First-principles data

[rev-vdW-DF2//r²SCAN+rVV10] bare (100) face of TiN, reaction Ru(tmm)(CO)3 → Ru(tmm)(CO)2* + CO* (Ru(tmm)(CO)3 = tricarbonyl(trimethylenemethane)ruthenium) at a full inhibitor layer of p-toluidine (bound by toluidine → C7H8N* + ½ H2; 5.6 per nm²), less one molecule per cell,, 1.78 nm² of surface per supercell (remark: not checked against measurements; from a constrained structure, not a true saddle; its electronic state is in doubt): energy barrier with respect to the adsorbed state = 5.10 eV